Simulation summary

Co1 Ir2 Ni1 Si4 (Pm, monoclinic) (+3.6% shear, axes [001] and [010]) was studied in DFT (PBE) (remark: doubtful), where its D(E) averaged from about 0.2 eV below to about 0.2 eV above EF equals 0.251 states/eV per atom. ordered Sn0.3Si0.7 (I-4m2, tetragonal) (+1.5% strain along the [001] axis, no transverse cell relaxation) was studied in DFT (PBEsol), where its D(E) averaged from about 0.2 eV below to about 0.2 eV above EF equals 0.158 states/eV per atom, its energy relative to the unstrained structure equals 1.888 meV atom⁻¹ and its stress along the uniaxial loading direction (positive for tension) equals 1.673 GPa. NaAuHg (P-6m2) was studied in DFT (PBE), where its D(E) averaged from about 0.2 eV below to about 0.2 eV above EF equals 0.294 states/eV per atom, its mean Fermi velocity ⟨vF⟩ equals 9.693 10⁵ m/s, its shear modulus (VRH average) equals 9.48 GPa, its E_VRH equals 25.66 GPa, its elastic modulus C11 equals 74.38 GPa and its elastic modulus C12 equals 53.07 GPa. Within r2SCAN meta-GGA, Co1 Fe1 Ni1 (P3m1, trigonal) (+2.4% shear, axes [0001] and [1-100]) is found to have a D(E) averaged from about 0.2 eV below to about 0.2 eV above EF of 0.914 states/eV per atom, a mean Fermi velocity ⟨vF⟩ of 3.196 10⁵ m/s, an electron spin polarization in an energy window around EF of -70.34 % and a maximum local spin moment of 2.892 μB.